Computed values

Compound; Symmetry; System; Method; Result
Pd3 Te4; C2/m; neutral Te vacancy defect (4-fold site), 28-atom supercell; MS-PBEl; N(E) within ~0.4 eV of E_F 0.501 states/eV per atom
Ca1 Ga3 Zn1; I-4m2; -; WC; N(E) within ~0.4 eV of E_F 0.223 states/eV per atom
Hf1 Se1 Te1; C2/m; Se-site As, on 1 of 12 sublattice sites; rVV10; N(E) within ~0.4 eV of E_F 0.195 states/eV per atom
SrLa2AlO; P4/mmm; neutral Sr-on-Al antisite, 30-atom cell; DFT (PBEsol); N(E) within ~0.4 eV of E_F 0.738 states/eV per atom
Mo1 Nb8 W2; C2/m; -; DFT (PBEsol); N(E) within ~0.4 eV of E_F 1.005 states/eV per atom
Si1 Sn3 Zr5; P63/mcm; neutral Si-on-Sn antisite, 36-atom supercell; DFT (LDA); N(E) within ~0.4 eV of E_F 0.604 states/eV per atom
Ca1 Ge3 Rh1; I4mm; -; revTPSS; N(E) within ~0.4 eV of E_F 0.367 states/eV per atom
α-NbPd3; -; Nb-site Ta, on 1 of 9 sublattice sites; r2SCAN+SOC; N(E) within ~0.4 eV of E_F 0.464 states/eV per atom
YScInAl; F-43m; neutral Al-on-Y antisite, 32-atom cell; DFT (PBEsol); N(E) within ~0.4 eV of E_F 0.595 states/eV per atom
Ni3 Pt5 Si4; I-42m; -; DFT (r2SCAN); "N(E) within ~0.4 eV of E_F 0.380 states/eV per atom; Hill shear modulus 48.62 GPa; VRH Young's modulus 135.4 GPa; E_mix (ref. Pt2Si and Ni2Si, both I4/mmm) -22.95 meV/atom; Poisson's ratio ν_H in the Hill approximation 0.393; polycrystalline longitudinal sound velocity 4.741 km s⁻¹"
In1 Se4 Y5; I4/m; neutral Y vacancy defect (next to 1 In and 5 Se), 30-atom supercell; r2SCAN+SOC; N(E) within ~0.4 eV of E_F 0.295 states/eV per atom
Pt4 S1 Se4 Te3; Cm; -; BEEF-vdW; N(E) within ~0.4 eV of E_F 0.309 states/eV per atom